DFT results

We ran ωB97X-D3(BJ) on the reactant complex of the gas-phase ligand exchange WH2Cp2 + AlCl3 → WH2CpCl + AlCpCl2 (singlet) and found that its entropy relative to the separated reactants at 298 K and 1 bar is -183.3 J/(mol K), its W···Al separation in the additional bonding contact between the reactants is 2.71 Å, its Mayer bond index of the additional W–Al bond joining the two reactants is 0.51, its H···Al separation in the additional bonding contact between the reactants is 1.99 Å, its Mayer bond index of the additional H–Al bond joining the two reactants is 0.20 and its net Hirshfeld charge on the first reactant moiety is 0.53 e.
We ran ωB97X-D3(BJ) on the product complex of the gas-phase reaction Hf(N(CH3)2)3Cp + SiH3NHSiH3 → Hf(N(SiH3)2)(N(CH3)2)2Cp + HN(CH3)2 (singlet; second reactant: a molecular model of an imide bridge; surface modeled: silicon nitride) and found that its entropy relative to the separated reactants at 298 K and 1 bar is -234.5 J/(mol K), its Hf···Si separation in the additional bonding contact between the reactants is 3.29 Å, its Mayer bond index of the additional Hf–Si bond joining the two reactants is 0.14 and its net Hirshfeld charge on the first reactant moiety is 0.29 e.
When the reactant complex (RC) of the oxidative addition PtCl₂(CO)(g) + H₂O(g) → PtH(OH)Cl₂(CO)(g) (singlet) is calculated with ωB97X-D3(BJ), the entropy relative to the separated reactants at 298 K and 1 bar is -145.2 J/(mol K) and the net Hirshfeld charge on the first reactant moiety is -0.23 e.
When an intermediate of the gas-phase reaction Ru(C2H5)Cp(CO)2 + cyclo[CH2SiH2CH2SiH2] → Ru(CH2SiH2CH2SiH2CH2CH3)Cp(CO)2 (singlet, whose only reacting bonds are the old Ru-C and the new Ru-C; second reactant: a molecular model of a carbosilane ring of two Si; surface modeled: a low-k organosilicate) is calculated with ωB97X-D3(BJ), the entropy relative to the separated reactants at 298 K and 1 bar is -194.5 J/(mol K), the Ru···Si separation in the additional bonding contact between the reactants is 2.45 Å, the Mayer bond index of the additional Ru–Si bond joining the two reactants is 0.65 and the net Hirshfeld charge on the first reactant moiety is 0.27 e.
When the reactant complex of the gas-phase abstraction Ru(C2H5)Cp(CO)2 + CH3 → Ru(CH3CH)Cp(CO)2 + CH4 (doublet) is calculated with ωB97X-D3(BJ), the entropy relative to the separated reactants at 298 K and 1 bar is -96.4 J/(mol K), the net Hirshfeld charge on the first reactant moiety is -0.01 e and the net spin population (α − β) on the first reactant moiety is 0.04.
We ran ωB97X-D3(BJ) on the gas-phase AlH(CH₃)₂ + SiCl₄ ligand-exchange product complex before dissociation into AlH(CH₃)Cl and SiCl₃CH₃ (singlet) and found that its entropy relative to the separated reactants at 298 K and 1 bar is -152.6 J/(mol K), its Al···Cl separation in the additional bonding contact between the reactants is 2.55 Å, its Mayer bond index of the additional Al–Cl bond joining the two reactants is 0.33 and its net Hirshfeld charge on the first reactant moiety is 0.03 e.
We ran ωB97X-D3(BJ) on the reactant complex of the gas-phase reaction HfCpCl3 + C6H5OH → Hf(OC6H5)CpCl2 + HCl (singlet; second reactant: a molecular model of a phenolic hydroxyl; surface modeled: an oxidised carbon mask, or a resist) and found that its entropy relative to the separated reactants at 298 K and 1 bar is -190.0 J/(mol K) and its net Hirshfeld charge on the first reactant moiety is -0.16 e.
When a ligand-exchange intermediate for NbBr₅(g) + AlI₃(g) → NbBr₄I(g) + AlBrI₂(g) (singlet, with both the old and the new bonds) is calculated with ωB97X-D3(BJ), the entropy relative to the separated reactants at 298 K and 1 bar is -177.6 J/(mol K) and the net Hirshfeld charge on the first reactant moiety is 0.12 e.
We ran ωB97X-D3(BJ) on the product complex of the gas-phase reaction Si(CH3)2(N(CH3)2)2 + Si(O)(OSiH3)3 → Si(CH2)(CH3)(N(CH3)2)2 + Si(OH)(OSiH3)3 (doublet; second reactant: a molecular model of a non-bridging oxygen, which is an Si-O radical; surface modeled: silica) and found that its entropy relative to the separated reactants at 298 K and 1 bar is -218.5 J/(mol K), its net Hirshfeld charge on the first reactant moiety is 0.31 e and its net spin population (α − β) on the first reactant moiety is 0.97.
We ran ωB97X-D3(BJ) on an intermediate of the gas-phase oxidative addition RhCl(CO) + SiH2Cl2 → RhH(SiHCl2)Cl(CO) (triplet, with both the old and the new bonds) and found that its entropy relative to the separated reactants at 298 K and 1 bar is -140.7 J/(mol K), its Rh···Cl separation in the additional bonding contact between the reactants is 2.71 Å, its Mayer bond index of the additional Rh–Cl bond joining the two reactants is 0.27, its net Hirshfeld charge on the first reactant moiety is -0.07 e and its net spin population (α − β) on the first reactant moiety is 1.80.
When a ligand-exchange intermediate for AlF₃(g) + BCl₃(g) → AlClF₂(g) + BCl₂F(g) (singlet, with both the old and the new bonds) is calculated with ωB97X-D3(BJ), the entropy relative to the separated reactants at 298 K and 1 bar is -153.4 J/(mol K) and the net Hirshfeld charge on the first reactant moiety is -0.02 e.
When the reactant complex of the gas-phase reaction Ru(tmm)(CO)2 + SiH3NHSiH3 → RuH(N(SiH3)2)(tmm)(CO)2 (singlet; second reactant: a molecular model of an imide bridge; surface modeled: silicon nitride; tmm: trimethylenemethane) is calculated with ωB97X-D3(BJ), the entropy relative to the separated reactants at 298 K and 1 bar is -201.2 J/(mol K), the Ru···Si separation in the additional bonding contact between the reactants is 2.49 Å, the Mayer bond index of the additional Ru–Si bond joining the two reactants is 0.55, the Ru···H separation in the additional bonding contact between the reactants is 1.66 Å, the Mayer bond index of the additional Ru–H bond joining the two reactants is 0.45 and the net Hirshfeld charge on the first reactant moiety is 0.10 e.
When an intermediate of the gas-phase reaction Al(CH3CH(CH3)O)(CH3)2 + cyclo[OSiH2OSiH2OSiH2OSiH2] → Al(OSiH2OSiH2OSiH2OSiH2OCH(CH3)2)(CH3)2 (singlet, with both the old and the new bonds; second reactant: a molecular model of a siloxane ring of four Si; surface modeled: silica) is calculated with ωB97X-D3(BJ), the entropy relative to the separated reactants at 298 K and 1 bar is -217.8 J/(mol K) and the net Hirshfeld charge on the first reactant moiety is 0.06 e.
We ran ωB97X-D3(BJ) on the product complex of the gas-phase ligand exchange Sn(N(CH3)2)4 + AlH3 → SnH(N(CH3)2)3 + AlH2(N(CH3)2) (singlet) and found that its entropy relative to the separated reactants at 298 K and 1 bar is -175.7 J/(mol K), its N···Al separation in the additional bonding contact between the reactants is 1.95 Å, its Mayer bond index of the additional N–Al bond joining the two reactants is 0.63 and its net Hirshfeld charge on the first reactant moiety is 0.11 e.
We ran ωB97X-D3(BJ) on the pre-reactive complex of the abstraction ZrF₄ + CH₃ → ZrF₃ + CH₃F in the gas phase (doublet) and found that its entropy relative to the separated reactants at 298 K and 1 bar is -108.8 J/(mol K), its Zr···C separation in the additional bonding contact between the reactants is 2.88 Å, its Mayer bond index of the additional Zr–C bond joining the two reactants is 0.25, its net Hirshfeld charge on the first reactant moiety is -0.15 e and its net spin population (α − β) on the first reactant moiety is 0.13.
When the product complex of the gas-phase protolysis Rh(acac)(cod) + HI → Rh(cod)I + Hacac (singlet; Hacac: acetylacetone (enol), acac: acetylacetonate, cod: 1,5-cyclooctadiene) is calculated with ωB97X-D3(BJ), the entropy relative to the separated reactants at 298 K and 1 bar is -137.0 J/(mol K) and the net Hirshfeld charge on the first reactant moiety is 0.22 e.
When the product complex of the gas-phase ligand exchange Rh(cod)Cp + AlH3 → RhH(cod) + AlH2Cp (singlet; cod: 1,5-cyclooctadiene) is calculated with ωB97X-D3(BJ), the entropy relative to the separated reactants at 298 K and 1 bar is -144.0 J/(mol K), the Rh···Al separation in the additional bonding contact between the reactants is 2.43 Å, the Mayer bond index of the additional Rh–Al bond joining the two reactants is 0.54, the Rh···H separation in the additional bonding contact between the reactants is 1.68 Å, the Mayer bond index of the additional Rh–H bond joining the two reactants is 0.46 and the net Hirshfeld charge on the first reactant moiety is 0.05 e.
When the product complex of the gas-phase ligand exchange TiCpCl3 + AlH3 → TiHCpCl2 + AlH2Cl (singlet) is calculated with ωB97X-D3(BJ), the entropy relative to the separated reactants at 298 K and 1 bar is -170.9 J/(mol K), the Ti···Al separation in the additional bonding contact between the reactants is 2.92 Å, the Mayer bond index of the additional Ti–Al bond joining the two reactants is 0.25, the Ti···H separation in the additional bonding contact between the reactants is 1.82 Å, the Mayer bond index of the additional Ti–H bond joining the two reactants is 0.46 and the Cl···Al separation in the additional bonding contact between the reactants is 2.22 Å.
We ran ωB97X-D3(BJ) on the product complex of the gas-phase reaction HfCpCl3 + Si(OCH3)(OSiH3)3 → Hf(OSi(OSiH3)3)Cl3 + cyclo[CH(CH3)CHCHCHCH] (singlet; second reactant: a molecular model of a methoxy group; surface modeled: silica) and found that its entropy relative to the separated reactants at 298 K and 1 bar is -243.2 J/(mol K), its Hf···Si separation in the additional bonding contact between the reactants is 3.55 Å, its Mayer bond index of the additional Hf–Si bond joining the two reactants is 0.12, its Hf···H separation in the additional bonding contact between the reactants is 2.34 Å, its Mayer bond index of the additional Hf–H bond joining the two reactants is 0.17 and its net Hirshfeld charge on the first reactant moiety is 0.22 e.
We ran ωB97X-D3(BJ) on the gas-phase adduct of Ga(C₂H₅)₃ with HCOOH preceding protonolysis to Ga(C₂H₅)₂(HCOO) and C₂H₆ (singlet) and found that its entropy relative to the separated reactants at 298 K and 1 bar is -163.7 J/(mol K) and its net Hirshfeld charge on the first reactant moiety is -0.17 e.
We ran ωB97X-D3(BJ) on the reactant complex of the gas-phase oxidative addition Ir(MeCp) + H2O → IrH(MeCp)(OH) (triplet) and found that its entropy relative to the separated reactants at 298 K and 1 bar is -132.9 J/(mol K), its net Hirshfeld charge on the first reactant moiety is -0.23 e and its net spin population (α − β) on the first reactant moiety is 1.94.
We ran ωB97X-D3(BJ) on an oxidative-addition intermediate for W(CO)₅(g) + CH₄(g) → WH(CH₃)(CO)₅(g) (singlet, with both the old and the new bonds, off the path) and found that its entropy relative to the separated reactants at 298 K and 1 bar is -111.4 J/(mol K) and its net Hirshfeld charge on the first reactant moiety is -0.11 e.
We ran ωB97X-D3(BJ) on the product complex of the gas-phase protolysis Ru(C2H5)Cp(CO)2 + CH3OH → Ru(C2H5)(CH3O)(CO)2 + CpH (singlet) and found that its entropy relative to the separated reactants at 298 K and 1 bar is -176.2 J/(mol K) and its net Hirshfeld charge on the first reactant moiety is 0.28 e.
When the reactant complex of the gas-phase reaction Si(CH3)3(N(CH3)2) + SiH3OH → Si(CH3)3(OSiH3) + HN(CH3)2 (singlet; second reactant: a molecular model of a lone silanol, in its smallest model; surface modeled: silica) is calculated with ωB97X-D3(BJ), the entropy relative to the separated reactants at 298 K and 1 bar is -156.0 J/(mol K) and the net Hirshfeld charge on the first reactant moiety is 0.14 e.
When the pre-reactive complex for gas-phase ligand exchange between Pt(CH₃)₂(CO)₂ and AlCl₃ to form Pt(CH₃)Cl(CO)₂ and Al(CH₃)Cl₂ (singlet) is calculated with ωB97X-D3(BJ), the entropy relative to the separated reactants at 298 K and 1 bar is -172.4 J/(mol K), the Pt···Al separation in the additional bonding contact between the reactants is 2.53 Å, the Mayer bond index of the additional Pt–Al bond joining the two reactants is 0.54 and the net Hirshfeld charge on the first reactant moiety is 0.36 e.
We ran ωB97X-D3(BJ) on an intermediate of the gas-phase ligand exchange TiF4 + BH3 → TiHF3 + BH2F (singlet, with both the old and the new bonds) and found that its entropy relative to the separated reactants at 298 K and 1 bar is -133.4 J/(mol K), its Ti···B separation in the additional bonding contact between the reactants is 2.22 Å, its Mayer bond index of the additional Ti–B bond joining the two reactants is 0.38, its Ti···H separation in the additional bonding contact between the reactants is 2.04 Å, its Mayer bond index of the additional Ti–H bond joining the two reactants is 0.23 and its net Hirshfeld charge on the first reactant moiety is 0.03 e.
When the product complex of the gas-phase ligand exchange Mo(CH2CHCH2)Cp(CO)2 + AlH3 → MoHCp(CO)2 + AlH2(CH2CHCH2) (singlet) is calculated with ωB97X-D3(BJ), the entropy relative to the separated reactants at 298 K and 1 bar is -129.8 J/(mol K), the Mo···Al separation in the additional bonding contact between the reactants is 2.63 Å, the Mayer bond index of the additional Mo–Al bond joining the two reactants is 0.47, the Mo···H separation in the additional bonding contact between the reactants is 1.78 Å, the Mayer bond index of the additional Mo–H bond joining the two reactants is 0.48 and the net Hirshfeld charge on the first reactant moiety is 0.00 e.
We ran ωB97X-D3(BJ) on the reactant complex of the gas-phase ligand exchange Zn(CH3)2 + SiH3N(CH3)2 → Zn(N(CH3)2)(CH3) + SiH3CH3 (singlet) and found that its entropy relative to the separated reactants at 298 K and 1 bar is -159.3 J/(mol K) and its net Hirshfeld charge on the first reactant moiety is -0.13 e.
We ran ωB97X-D3(BJ) on the precursor complex in the gas-phase ligand metathesis of IrF₆ with SiH₃N(CH₃)₂ yielding Ir(N(CH₃)₂)F₅ and SiH₃F (quartet) and found that its entropy relative to the separated reactants at 298 K and 1 bar is -137.9 J/(mol K), its net Hirshfeld charge on the first reactant moiety is -0.62 e and its net spin population (α − β) on the first reactant moiety is 2.02.
We ran ωB97X-D3(BJ) on the gas-phase NiCl₂ + Al(CH₃)₃ ligand-exchange product complex before dissociation into Ni(CH₃)Cl and Al(CH₃)₂Cl (triplet) and found that its entropy relative to the separated reactants at 298 K and 1 bar is -147.3 J/(mol K), its Cl···Al separation in the additional bonding contact between the reactants is 2.30 Å, its Mayer bond index of the additional Cl–Al bond joining the two reactants is 0.60, its net Hirshfeld charge on the first reactant moiety is 0.08 e and its net spin population (α − β) on the first reactant moiety is 1.78.
We ran ωB97X-D3(BJ) (ωB97X-V for some structures) on a ligand-exchange intermediate for WOF₄(g) + BH₃(g) → WH(O)F₃(g) + BH₂F(g) (singlet, with both the old and the new bonds) and found that its entropy relative to the separated reactants at 298 K and 1 bar is -142.1 J/(mol K).
When the reactant complex of the gas-phase reaction RuO4 + SiF(OSiH3)3 → RuO3(OSi(OSiH3)3)F (singlet; second reactant: a molecular model of a fluoride; surface modeled: silica) is calculated with ωB97X-D3(BJ), the entropy relative to the separated reactants at 298 K and 1 bar is -142.3 J/(mol K) and the net Hirshfeld charge on the first reactant moiety is 0.05 e.